Simulation summary

Calculations on a neutral vacancy on the platinum sublattice in a sheet of Ge₂PtS₂Te₂ (35-atom cell) with HISS yield an E_vac − E_CBM of 5.29 eV.
With HSE06, we obtain for a (100) slab of ordered SrS₀.₂Se₀.₈ (space group I4/mmm, tetragonal) (8.7 Å film) an E_vac − E_CBM of 1.95 eV.
With HSE06, we obtain for a (001) slab of AlLiH₄ (space group I4₁/a, tetragonal) (13.0 Å film) an E_vac − E_CBM of 1.93 eV.
Calculations on a (010) slab of ZrCaO₃ (space group Cmcm, orthorhombic) (5.2 Å film) with r2SCAN yield an E_vac − E_CBM of 1.08 eV.
Calculations on an ultrathin sheet of InTe (space group R3̄m, rhombohedral) (2 layers) with rVV10 yield an E_vac − E_CBM of 4.53 eV.
With r2SCAN, we obtain for a (110) slab of KCsSiH₆ (space group F4̄3m, cubic) (8.6 Å film) an E_vac − E_CBM of 1.82 eV.
Calculations on a (100) slab of Cd₂MgSSe₂ (space group Cmc2₁, orthorhombic) (12.6 Å film) with HSE06 yield an E_vac − E_CBM of 3.92 eV.
With HISS, we obtain for a (010) slab of InCdAgS₃ (space group Cm, monoclinic) (4.1 Å film) an E_vac − E_CBM of 3.59 eV.
With PBEsol, we obtain for a (100) slab of Zn₃Hg₂S₄Se (space group I4̄m2, tetragonal) (7.9 Å film) an E_vac − E_CBM of 4.39 eV.
With r2SCAN, we obtain for a (101̄1) slab of V₂S₃ (space group R3̄c, rhombohedral) (7.0 Å film) (remark: doubtful) an E_vac − E_CBM of 5.35 eV.
With PBEsol, we obtain for a (010) slab of ZrAuInTe₃ (space group P2₁/m, monoclinic) (8.1 Å film) an E_vac − E_CBM of 4.38 eV.
Calculations on the (001) surface of Zn2ZrF8 (space group C2/m) (12.8 Å film) with WC yield an E_vac − E_CBM of 3.29 eV.
With WC, we obtain for a (001) slab of Sr₂SiF₈ (space group C2/m, monoclinic) (13.1 Å film) an E_vac − E_CBM of 0.66 eV.
Calculations on a (110) slab of AlGaNP (space group Pmc2₁, orthorhombic) (6.1 Å film) with HSE06 yield an E_vac − E_CBM of 2.91 eV.
Calculations on an ultrathin sheet of Nb₃TeI₇ (space group P3m1, trigonal) (2 layers) with TM (remark: doubtful) yield an E_vac − E_CBM of 4.11 eV.
Calculations on an ultrathin sheet of TlLiCl₄ (space group C2/m, monoclinic) (3 layers) with optB86b-vdW yield an E_vac − E_CBM of 5.86 eV.
With r2SCAN+rVV10, we obtain for a (010) slab of BaHOBr (space group Pnma, orthorhombic) (10.8 Å film) an E_vac − E_CBM of 1.07 eV.
With HSE06, we obtain for a (110) slab of ordered SnS₀.₂Se₀.₈ (space group I4/mmm, tetragonal) (11.8 Å film) an E_vac − E_CBM of 3.36 eV.
Calculations on a (100) slab of GdTe₂ (space group P4/nmm, tetragonal) (8.8 Å film) with r2SCAN yield an E_vac − E_CBM of 4.54 eV.
Calculations on a (010) slab of ZnBeTe₂ (space group Cm, monoclinic) (6.2 Å film) with PBEsol yield an E_vac − E_CBM of 4.08 eV.
In experiments on Sb2Se3 (Pnma), the electron affinity is 4.15 eV. Calculations on an ultrathin sheet of antimonselite (Sb₂Se₃) (2 layers) with rev-vdW-DF2 yield an E_vac − E_CBM of 4.50 eV.
Calculations on a (112̄0) slab of TiBaF₆ (about 7 Å thick, with Cl for the outermost F) with N12-SX yield an E_vac − E_CBM of 4.80 eV.
With HISS+SOC, we obtain for a (010) slab of AgBaSbSe₃ (space group P2₁/m, monoclinic) (10.6 Å film) an E_vac − E_CBM of 3.38 eV.
Calculations on Br substituting for I in a sheet of CaTlTeI (1 in 9) with r2SCAN (remark: doubtful) yield an E_vac − E_CBM of 3.44 eV.